Crystal	Space group	Case	Functional	Remark	Result
PrTa3O9	P21/m	-	HSE	4f levels left out	calculated minimum direct energy gap 4.92 eV
niobium vanadium sulfide NbV2S	I-42m	-	r²SCAN	-	formation enthalpy -0.56 eV per atom
CdInAsS	R3m	-	r²SCANh	-	calculated minimum direct energy gap 1.00 eV; calculated energy gap including spin-orbit interaction 0.88 eV; mass density 5.17 g/cm^3; energy relative to competing phases 20 meV/atom
Nb7Mo5 intermetallic	P4/mmm	-	r²SCAN	-	ratio of the second-largest to the largest principal plasma energy 1; flat-surface solar absorptance 32 %; visible light transmission (VLT) at 10 nm film thickness 16 %; LSPR quality factor −ε′/ε″ (λ = 633 nm) 0.14; reflectivity R(λ = 633 nm) 61 %; ΔR between polarizations at 633 nm 0 points
Ag2HgGeSe3S	Cm	(001) facet	r²SCAN	-	E_surf 0.25 J/m^2
CaRh2Si	Pnma	-	r²SCAN	-	calculated bandgap energy 0.00 eV
lanthanum yttrium oxide La3YO6	R-3	(21-31) facet	r²SCAN	-	E_surf 1.04 J/m^2
kagome FeSn	P6/mmm	-	time-dependent r²SCAN	-	energy loss at the strongest EEL peak by time-dependent density functional theory 16.3 eV
pyrochlore Nd2Sn2O7	-	-	an optimally tuned hybrid (PBE-based)	4f levels left out	min. direct gap minus Eg (optimally tuned hybrid DFT) 0.00 eV; tuned percentage of short-range HF exchange 24.9 %; mean-square spread of the Wannier orbital chosen for optimal tuning 1.14 Å²
barium indium oxide Ba4In2O	I4_1/amd	-	r²SCAN	without scattering by electrons; metallic, and in good metals electrons carry most of the heat; the lattice part leaves out scattering by electrons, so may be too high	BTE-calculated LTC along the a axis at 300 K using r2SCAN 0.72 W m-1 K-1; κph(300 K) parallel to b from the Peierls–Boltzmann equation at the r²SCAN level 0.72 W m-1 K-1; lattice contribution to the c-axis thermal conductivity at 300 K from Boltzmann transport theory at the r2SCAN level 0.48 W m-1 K-1; isotropic average of the lattice thermal conductivity tensor at 300 K without isotopic disorder (phonon Boltzmann equation, r2SCAN meta-GGA) 0.64 W m-1 K-1; κL along the highest-κ direction at 300 K (r2SCAN, BTE) 0.72 W m-1 K-1
YMn2Pd9 intermetallic	P4/mmm	-	r²SCAN	-	mass density 10.23 g/cm^3; energy relative to competing phases 18 meV/atom; cohesive energy (E_coh) 4.48 eV per atom; DOS at the Fermi level 0.67 per eV per atom
sodium calcium chloride Na3Ca2Cl7	Cmc2_1	-	r²SCAN	-	net magnetization 0.00 μB/atom
Ba2Pd intermetallic	Pnma	-	r²SCAN+rVV10	-	spin polarization of the current (negative for minority spin) 0.00 %; square root of the Fermi-surface average of v_F² 2.75 10⁵ m/s; ωp,min over all directions 1.57 eV; resistivity–mean free path product 32.7 10⁻¹⁶ Ω m²; ρλ figure of merit along the optimum axis 26.8 10⁻¹⁶ Ω m²; ρλ along the worst axis 56.8 10⁻¹⁶ Ω m²
Ga2SiTe	I-42d	-	r²SCAN with spin-orbit coupling	-	E_inv (r2SCAN, negative for inverted bands) 1.11 eV
copper chromium oxide Cu6CrO8	Fm-3m	-	r²SCAN+U	-	G-modulus 46 GPa; Young modulus 126 GPa
delafossite CuInO2	R-3m	(01-12) facet	r²SCAN+U	-	IP 5.34 eV
AgPS	Pnma	gap: HSE06, wavelength: 589, thickness: 500	an independent-particle absorption spectrum (r²SCAN, shifted to HSE06's gap)	-	calculated optical absorption edge minus bandgap 0.26 eV; refractive index at a wavelength of 589 nm 3.14; Δn(589 nm) 0.621
Mn4RuAl5 intermetallic	Pmmm	(110) facet	r²SCAN	-	E_surf 1.64 J/m^2
Zr3C2S	P6_3/mmc	-	r²SCAN	-	imaginary part of the interband dielectric function averaged over 800–2500 nm 31.1; mean absorption cross section per unit volume of a small sphere in water at wavelengths from 700 to 1350 nm 6.7 μm² per μm³; mean absorption cross section per unit volume of a small sphere in water at wavelengths from 400 to 700 nm 19.3 μm² per μm³
α-ZnAl2S4	-	-	r²SCAN	-	G-modulus 51 GPa; Young modulus 129 GPa
lead tin telluride Pb3SnTe4	R3m	-	r²SCAN+rVV10	-	mass density 7.68 g/cm^3; energy relative to competing phases 4 meV/atom; cohesive energy (E_coh) 3.28 eV per atom
GaSiO3	P-31m	temperature: 600	HSE	-	maximum directional lattice thermal conductivity κ_lat at T = 600 K (BTE with HSE06 force constants) 19.97 W m-1 K-1; directionally averaged lattice thermal conductivity κL of the isotopically pure crystal at 600 K from the HSE06 phonon BTE 17.57 W m-1 K-1; HSE06-BTE ratio of four-phonon to total scattering for heat-conducting modes at T = 600 K 4.4 %; phonon mean free path at 50% cumulative lattice thermal conductivity at 600 K (BTE, HSE06) 103.9 nm; BTE-calculated a-axis lattice thermal conductivity κL at T = 600 K at the HSE06 level 19.97 W m-1 K-1; lattice thermal conductivity along the b axis at 600 K from the Boltzmann transport equation with HSE06 19.97 W m-1 K-1
holmium iridium germanide HoIr3Ge7	R-3c	-	r²SCAN	only rough, in a semimetal	ratio of the second-largest to the largest principal plasma energy 1
yttrium niobium oxide YNb2O6	C2/m	(10-1) facet	r²SCAN+rVV10	-	IP 3.33 eV
Hf2NbSn	Cmcm	-	r²SCAN	-	formation enthalpy -0.30 eV per atom
LiNi4Zn8	I4/mmm	-	r²SCAN	-	mass density 7.28 g/cm^3; energy relative to competing phases 1 meV/atom; cohesive energy (E_coh) 2.68 eV per atom; DOS at the Fermi level 0.38 per eV per atom
strontium magnesium aluminum nitride SrMg2Al2N4	Cm	-	r²SCANh	-	calculated minimum direct energy gap 3.94 eV; calculated energy gap including spin-orbit interaction 3.80 eV; mass density 3.71 g/cm^3; energy relative to competing phases 15 meV/atom
barium tantalum oxide Ba2Ta3O9	P-3m1	-	r²SCAN	-	mass density 8.16 g/cm^3; energy relative to competing phases 31 meV/atom; cohesive energy (E_coh) 7.04 eV per atom; DOS at the Fermi level 0.18 per eV per atom
CdC2O4	P2_1/c	-	HSE	-	calculated bandgap energy 5.09 eV
sodium silver hafnium telluride NaAg3HfTe4	P-43m	(100) facet	r²SCAN	-	IP 4.39 eV
Rh3Zn4 intermetallic	R-3	-	r²SCAN	-	mass density 10.14 g/cm^3; energy relative to competing phases -14 meV/atom; cohesive energy (E_coh) 3.62 eV per atom; DOS at the Fermi level 0.37 per eV per atom
Mn3Fe4(PO4)6	P-1	-	r²SCAN+U	-	formation enthalpy -2.30 eV per atom